Computed values

Q: What does RPBE against the same structure give for PtCu (Pm-3m) (compare: structure)?
A: The RPBE energy relative to the lower-energy structure reported for its trial is 72 meV atom⁻¹.

Task: estimate the RPBE against the same structure result for TiNiGe (Pnma) (compare: structure).
Answer: RPBE energy relative to the lower-energy structure reported for its trial 11 meV atom⁻¹

Task: estimate the RPBE against the same structure result for VOF3 (Cc) (compare: structure).
Answer: RPBE energy relative to the lower-energy structure reported for its trial -52 meV atom⁻¹

Task: estimate the RPBE against the same structure result for PdBi2 (I4/mmm) (compare: structure).
Answer: RPBE energy relative to the lower-energy structure reported for its trial 52 meV atom⁻¹